- orthorhombic calcium titanate [Pnma, No. 62], (001) surface plane, outermost layer 2 O, subsurface O: r2SCAN meta-GGA filled surface states above valence top 0.12 eV, tensile surface stress averaged over directions 1.5 N/m
- SbO₂F [Cc, No. 9], point defect O_{F}, in equilibrium with the phases into which the crystal would decompose: r2SCAN with HSE06 band edges (remark: further charges may be stable) formation energy with Fermi level at valence band top (charge 0) 1.52 eV, formation energy with Fermi level at valence band top (charge -1) 3.05 eV